α-cristobalite SiO2(101) with 4.9 single silanols per nm², reaction O-H* + BCl3 + NH3 → O-BCl2* + NH3·HCl (first ligand exchange), 1.63 nm² cell
functional: r2SCAN+rVV10
zero-point correction to the co-adsorption energy of both molecules before reaction: 0.14 eV

a-In-Ga-O (cation ratio In:Ga = 1:5), O atom (bonded to 1 In and 2 Ga; 3.25 Å from the defect) at interstitial H (charge +1; as a hydroxyl; nearest metals Ga at 2.4 Å, In at 2.6 Å, Ga at 2.7 Å, Ga at 2.9 Å and Ga at 3.0 Å)
functional: LAK on r2SCAN geometries
remark: such values missed their lab check; a learned potential made the glass
oxygen-17 quadrupolar coupling C_Q: 4.68 MHz

a-Ga-Zn-O (cation ratio Ga:Zn = 1:5), Ga atom (bonded to 4 O; 3.16 Å from the defect) at an O vacancy (charge 0; the missing O was bonded to 1 Ga and 3 Zn; nearest metals Zn at 1.6 Å, Ga at 1.6 Å, Zn at 2.4 Å, Zn at 2.4 Å and Ga at 3.2 Å)
functional: r2SCAN
remark: not checked against measurements; a learned potential made the glass; with the core hole its sign may differ
initial-state gallium 1s core-electron binding energy minus its mean value in the film without defects: -0.05 eV
initial-state Ga 1s core-level binding energy shift relative to the same atom in the defect-free structure: 0.02 eV

wurtzite OZn (P6_3mc), Ir_Zn defect, charge-state-specific ground-state geometry
functional: HSE06
remark: not checked against measurements
change in defect formation energy at -1.5% volumetric strain under hydrostatic deformation, charge state +1, Fermi level at the VBM: 124 meV
change in defect formation energy at +1.5% volumetric strain under hydrostatic deformation, charge state +1, Fermi level at the VBM: -125 meV
strain-induced shift in formation energy under -2% in-plane biaxial strain on (001), q = +1, E_F = E_VBM: 342 meV
strain-induced shift in formation energy under +2% in-plane biaxial strain on (001), q = +1, E_F = E_VBM: -336 meV
formation enthalpy change of the defect in charge state +1 with uniaxial loading along [100] to -1% strain, preferred orientation, Fermi energy at the valence-band edge: 50 meV
formation enthalpy change of the defect in charge state +1 with uniaxial loading along [100] to +1% strain, preferred orientation, Fermi energy at the valence-band edge: -59 meV

non-crystalline In–Ga–Zn oxide with [In]:[Ga]:[Zn] = 2:1:3, Zn atom (bonded to 4 O and 1 H; to 4 O without the defect; 1.89 Å from the defect) at an O vacancy holding one H (charge +1; as H on metal; the missing O was bonded to 1 Ga and 2 Zn; nearest metals Ga at 1.8 Å, Zn at 1.9 Å, Zn at 2.1 Å, Zn at 2.9 Å and Ga at 3.3 Å)
functional: LAK on r2SCAN geometries
remark: such values missed their lab check; a learned potential made the glass
electric quadrupole interaction constant C_Q(⁶⁷Zn): -18.2 MHz

monoclinic HfO2(001) after amination, with bridge-bonded NH2 at 3.8 nm⁻² and bridge-bonded OH at 3.8 nm⁻², O atom (bonded to O, and to Hf of the surface; accepting an H bond from N) of intact adsorbed O3, at a coverage of 0.95/nm²
functional: HSE06 ΔSCF on r2SCAN+rVV10 geometries
remark: not checked against measurements; the surface is metastable, as it has a lower form; at best metastable, as a reacted form is lower; a bond of the surface opens
ΔBE(O 1s) vs. O bonded to O in O3(g): -5.89 eV

W substituting for Ga, with F added, near the a-HfO2/a-InGaZnO4 interface, 6.1 Å from interface 1 on the amorphous InGaZnO4 side
functional: HSE06
remark: one site in one model; includes a wider rearrangement of the stack; an unsure charge correction; not checked against measurements
binding energy relative to interstitial F 5.0 Å into amorphous InGaZnO4, bound positive, Fermi level at the amorphous InGaZnO4 valence band edge: 0.17 eV
binding energy relative to interstitial F 5.0 Å into amorphous InGaZnO4, bound positive, midgap Fermi level of amorphous InGaZnO4: 0.17 eV
F dissociation energy to interstitial F 5.0 Å into a-InGaZnO4, E_F at the CBM of a-InGaZnO4: 0.17 eV

H diffusion along the coincidence interface of Rh(111) with O-terminated α-quartz SiO2(0001), matched at 13:4 surface cells, rotated by 13.9°, SiO2 strained by -1.5% and -1.5%
functional: PBEsol
remark: the same calculation in r2SCAN missed its lab check; an idealized interface; some host atoms leave their sites in the lowest form; a lower state lies just beyond the searched zone
energy difference between interstitial H and the most stable state of H there: 0.00 eV

diamond (C), Cd_C defect, spin state with total moment 3 μB for defect charge +1 and 2 μB for defect charge 0
functional: HSE06
mass-weighted structural difference ΔQ = (Σ m_i ΔR_i²)^½ between charge states +1 and 0: 0.57 amu^½ Å
largest atomic displacement between the +1 and 0 charge states: 0.04 Å

a Si vacancy near the interface of HfO2/SiO2 on Si(001), 1.7 Å into the Si from interface 1, the upper (001) face of Si against SiO2, at a site bonded to 4 Si, Fermi level at the VBM of Si, against Si
functional: HSE06
remark: one site in one model; the defect moves or rebonds away from this site; not checked against measurements
E_form(q = +2): 3.18 eV

zinc-blende GaAs (F-43m), Ga on As's site next to a vacancy of As, net spin 1 μB at charge 0 and 0 μB at charge -1, in a metastable form at charge -1
functional: DD-r2SCAN
remark: such values missed their lab check
E(q = 0, R_eq of q = -1) − E(q = 0, R_eq of q = 0): 0.19 eV
S (q = 0, from the q = -1 geometry): 14
effective phonon frequency ħΩ for charge state 0 in the 0/-1 configuration coordinate diagram: 13 meV
E(q = -1, R_eq of q = 0) − E(q = -1, R_eq of q = -1): 0.21 eV
S (q = -1, from the q = 0 geometry): 15
effective phonon frequency ħΩ for charge state -1 in the 0/-1 configuration coordinate diagram: 13 meV

gaseous GeH2I2, name: diiodogermane
functional: binary-encounter-Bethe (BEB) theory on G0W0 levels//ωB97X-D3(BJ)
remark: not checked against measurements
total electron-impact ionization cross section Q_ion(10 eV): 0.0536 Å²
total electron-impact ionization cross section Q_ion(12 eV): 1.61 Å²
total electron-impact ionization cross section Q_ion(15 eV): 4.62 Å²
total electron-impact ionization cross section Q_ion(20 eV): 8.62 Å²
total electron-impact ionization cross section Q_ion(30 eV): 13.2 Å²
total electron-impact ionization cross section Q_ion(50 eV): 15.5 Å²

I/Ru(10-10) with 13.1 I atoms nm⁻² adsorbed on the originally clean surface, removal of one surface atom as RuI4(g), surface unit cell of 0.92 nm²
functional: RPBE//r2SCAN+rVV10
remark: not checked against measurements; a rebuilt layer, which a real surface needn't reach; an upper bound; its electronic state is in doubt; r2SCAN+rVV10's magnetism here may be an artefact
energy required for removal at the least strongly held site found, any ligands being taken from the surface: -0.78 eV

the reaction BHI2* → BHI* + I* on Mo(110)
functional: harmonic transition-state theory on r2SCAN+rVV10//rev-vdW-DF2
remark: the same calculation in rev-vdW-DF2 missed its lab check on barriers; no saddle, as the path falls straight to the products; further bonds break past the saddle
log10(k_f/s⁻¹) at 200 °C: 13.0
log10(k_f/s⁻¹) at 300 °C: 13.1
log10(k_f/s⁻¹) at 400 °C: 13.1
log10 of the reverse reaction rate per site in s⁻¹ at unit coverages and 300 °C: -18.1
log10 of the reactive uptake coefficient per gas-surface collision at T = 300 °C: 0.0

(Ca, Zr) co-doped layered hexagonal AlN with 8.33% Ca and 8.33% Zr on the cation sites, layers held flat, Al40Ca4Zr4N48 SQS supercell, one configuration, coherent with wurtzite (0001) at -3% biaxial strain
functional: LDA
remark: not checked against measurements
lattice constant a: 3.093 Å
c lattice parameter: 4.740 Å

otherwise clean InN(10-10), reaction NH2* → NH* + H* (decomposition of an adsorbed fragment; the group's H moves to a surface N atom that is three or more bonds from its site, and its N atom bonds to a surface In atom that is two bonds from its site) at two bonded surface atoms (In-NH2 and N-H), 1.61 nm² cell
functional: HSE06-D3(BJ)//r2SCAN+rVV10
remark: not checked against measurements; the surface rearranged as it relaxed
energy of reaction: 0.19 eV

surface species SiCl3N(C(CH3)(NCH3))(CH3) on mixed-terminated (Co/Si) CoSi2(110)
functional: detailed balance with unit sticking on r2SCAN+rVV10//rev-vdW-DF2
remark: the same calculation in rev-vdW-DF2 missed its lab check on binding energies; a lower, chelated state may have been missed
log10 of the desorption rate constant in s⁻¹ at 200 °C: 10.3
log10 of the desorption rate constant in s⁻¹ at 300 °C: 11.8
log10 of the desorption rate constant in s⁻¹ at 400 °C: 12.8

non-crystalline In–Ga–Zn oxide with [In]:[Ga]:[Zn] = 1:4:1, O atom (neighbours Ga at 1.93 Å (which has 4 O), Ga at 1.94 Å (4 O), In at 2.33 Å (5 O), In at 2.41 Å (5 O); 2.8 Å from the defect) at an O vacancy (charge +2; the missing O was bonded to 3 Ga; nearest metals Ga at 1.7 Å, Ga at 2.3 Å, Ga at 2.3 Å, Ga at 3.4 Å and Ga at 3.6 Å)
functional: HSE06 ΔSCF on r2SCAN geometries
remark: not checked against measurements; a learned potential made the glass; without the cell's charged background, about 0.2 eV higher per unit of positive charge
XPS chemical shift ΔE_b of the O 1s level relative to its mean in the defect-free film: 0.72 eV

amorphous In-Ga oxide (In:Ga = 2:1), O atom (neighbours Ga at 1.98 Å (which has 4 O), Ga at 2.16 Å (6 O), In at 2.19 Å (6 O), In at 2.24 Å (5 O); 2.29 Å from the defect) at an O vacancy holding one H (charge +1; as H on metal; the missing O was bonded to 1 In and 2 Ga; nearest metals Ga at 1.8 Å, Ga at 2.0 Å, In at 2.6 Å, In at 3.3 Å and In at 3.3 Å)
functional: LAK ΔSCF on r2SCAN geometries
remark: not checked against measurements; a learned potential made the glass; without the cell's charged background, about 0.2 eV higher per unit of positive charge
XPS chemical shift ΔE_b of the O 1s level relative to its mean in the defect-free film: 0.46 eV

interstitial H near the interface of amorphous HfO2 on amorphous Al2O3, 1.1 Å into the amorphous Al2O3 from interface 1, bonded to 1 O at charge +1, bonded to 1 Al + 1 Hf at charge -1, Fermi level at the VBM of amorphous HfO2, against H2 molecules
functional: r2SCAN
remark: one site in one model; its depth differs with its charge; not checked against measurements
E_form(q = +1): -2.08 eV

α-GaN, Mn_Ga defect, charge +1, spin 3/2, about Cs symmetry, nucleus: Ga with 4 N at 1.93 to 2.01 Å, 3.21 Å from the atom with the most spin
functional: HSE06
remark: the isotropic part lacks core polarization
principal value of A(⁶⁹Ga) closest to zero: 17.2 MHz
intermediate-magnitude principal value of the ⁶⁹Ga hyperfine tensor: 17.3 MHz
gallium-69 hyperfine parameter along the principal axis of strongest coupling: 20.5 MHz

wurtzite AlN (P6_3mc), B_Al–Sc_Al center, charge -1, spin 1/2, about C1 symmetry, nucleus: Sc with 5 N at 2.08 to 2.86 Å, part of the defect and with the most spin
functional: HSE06
remark: transition-metal guests' couplings missed their lab check; the orbital term is left out, and may be large
smallest-magnitude principal value of the ⁴⁵Sc hyperfine tensor: 3.81 MHz
⁴⁵Sc A-tensor principal component of intermediate magnitude: 23.7 MHz
eigenvalue of the hyperfine matrix A(⁴⁵Sc) with the largest absolute value: 74.5 MHz
⁴⁵Sc contact hyperfine coupling due to core spin polarization: -49.5 MHz

amorphous Ga-Zn oxide (Ga:Zn = 5:1), Ga atom (bonded to 5 O; 3.87 Å from the defect) at an O vacancy holding two H (charge +2; as one H on metal and a hydroxyl; the missing O was bonded to 3 Ga; nearest metals Ga at 1.8 Å, Ga at 2.0 Å, Ga at 2.2 Å, Ga at 3.1 Å and Zn at 3.6 Å)
functional: LAK on r2SCAN geometries
remark: such values missed their lab check; a learned potential made the glass
⁷¹Ga quadrupole coupling constant (C_Q): 29.7 MHz

clean RuAl(110), ordered monolayer of the carboxylic acid C19H38O2 (R-COOH → RCOO* + ½ H2, R = octadecyl), 3.99 molecules/nm², 1 per cell
functional: optB88-vdW on rev-vdW-DF2 geometries
remark: this kind of calculation missed its lab check; r2SCAN+rVV10's magnetism here may be an artefact; such changes were mostly too negative; noisy by about 0.05 eV
coating-induced work function change: -1.40 eV

initially clean m-ZrO2(001) with 8.4 HCl/nm² adsorbed (rearranged structure), surface unit cell of 1.07 nm²
functional: r2SCAN+rVV10
remark: a rebuilt layer, which a real surface needn't reach
E_HOMO of the slab's top half (vs. vacuum level): -8.23 eV
LUMO energy of the top half of the slab with respect to the vacuum level: -4.47 eV

a-In-Zn-O (cation ratio In:Zn = 1:2), O atom (bonded to 1 In and 3 Zn; 3.75 Å from the defect) at an O vacancy (charge +2; the missing O was bonded to 1 In and 3 Zn; nearest metals Zn at 2.5 Å, In at 2.8 Å, Zn at 2.9 Å, Zn at 3.0 Å and Zn at 3.1 Å)
functional: r2SCAN
remark: not checked against measurements; a learned potential made the glass; without the cell's charged background, about 0.2 eV higher per unit of positive charge; with the core hole its sign may differ
initial-state oxygen 1s core-electron binding energy minus its mean value in the film without defects: -0.06 eV
initial-state O 1s core-level binding energy shift relative to the same atom in the defect-free structure: -0.07 eV

P4̅m2 InAlP2 with Te at 6.8×10²⁰ cm⁻³ on 3.12% of P sites, non-SOC calculation, ordered alloy host at its undoped r2SCAN lattice constants, periodic neutral impurity array
functional: HSE06 on r2SCAN geometries
remark: this method missed its lab check
optical mass m_opt of the unperturbed host bands filled to the same electron concentration: 0.430 m_e
unscreened plasma energy of the undoped host in the rigid-band approximation at the same electron concentration: 1.48 eV

the reaction Si2H6* → SiH3SiH2* + H* on Si-terminated TaSi2(10-12) precovered with 7.9 CH3 per nm², 1.53 nm² cell
functional: rev-vdW-DF2
remark: this method missed its lab check on clean surfaces' barriers; the layer has a lower arrangement that the search missed; the layer rearranges into a higher form than its reference, and a lower one may exist; the barrier may be too low, as DFT didn't follow the whole path; it binds differently on the clean surface; the clean surface's value is doubtful
TS energy shift, covered minus clean surface, gas-referenced: 1.07 eV

single Nb adatom at a triangular-microfacet step edge (B step) on the (0001) face of Ti
functional: transition-state theory on PBEsol
remark: the same calculation in r2SCAN+rVV10 missed its lab check on barriers; the adatom is metastable, as it's lower once it enters or rearranges the surface; the prefactor is assumed, and may be tenfold off
exchange-mediated step-descent rate per path, 25 °C: 1.3e+10 s⁻¹
exchange-mediated step-descent rate per path, 100 °C: 3.7e+10 s⁻¹
exchange-mediated step-descent rate per path, 250 °C: 1.2e+11 s⁻¹

cubic BAs (F-43m), Be on B's site next to interstitial H, charge 0, atom: As with 3 B at 2.05 to 2.06 Å and 1 Be at 2.10 Å, 2.1 Å from the defect
functional: r2SCAN ΔSCF
remark: such values missed their lab check; one k-point can split like atoms by about 0.3 eV
As 3d core-level binding energy shift from the defect-free crystal: -0.50 eV
As 3d BE shift due to initial-state effects, relative to the perfect lattice: -0.55 eV
final-state term of the As 3d CLS (referenced to the defect-free bulk): 0.05 eV

gas-phase proton-transfer reaction SiH2ClOCH3 + CH3OH → SiH2(OCH3)2 + HCl
functional: transition-state theory with Eckart tunneling on ωB97M-V//ωB97X-D3(BJ)
remark: this method missed its lab check on rates; part of the path wasn't followed, so the barrier may be higher
log10 of the per-collision reaction probability at 100 °C in the high-pressure limit: -12.2
log10 of the per-collision reaction probability at 200 °C in the high-pressure limit: -10.9
log10 of the per-collision reaction probability at 300 °C in the high-pressure limit: -9.9
log10 of the per-collision reaction probability at 400 °C in the high-pressure limit: -9.3

underdense amorphous InGaZnO4 of density 5.53 g/cm³, O atom (neighbours Ga at 1.90 Å (which has 4 O), Ga at 1.94 Å (5 O), Zn at 2.12 Å (5 O), In at 2.17 Å (6 O)), melt-quench model no. 5, without defects, 1 eV smearing, energy calibration from the experimental ZnO peak position
functional: LAK with a full core hole on r2SCAN geometries
remark: such values missed their lab check; a learned potential made the glass
O K-edge XANES onset energy at σ = 0.25 Mb: 532.53 eV
absorption-weighted mean photon energy ⟨E⟩ at the O K edge from 528 to 548 eV: 538.92 eV
photon energy of the 1st of 2 absorption maxima at the oxygen K edge: 534.4 eV
energy position of oxygen K-edge XANES peak 2 of 2: 543.6 eV